compound  symmetry  theory  calculated bandgap energy [eV]
CuBe4AlO6  R-3m  r2SCAN+U  3.3